compound & symmetry & system & theory & mean density of states in a window of roughly ±0.4 eV centred on E$_{F}$ [states/eV per atom] & spin polarization P close to the Fermi level [%] & net spin magnetic moment per cell [μ_B] & largest local spin magnetic moment μ$_{spin}$ [μ_B] \\
\hline
Rh$_{3}$Ni intermetallic & Pmmm & neutral nickel antisite on the rhodium site (Ni$_{\mathrm{Rh}}$) (next to 2 Ni and 10 Rh), 32-atom supercell & r2SCAN & 1.305 & -9.46 & 16.35 & 0.993 \\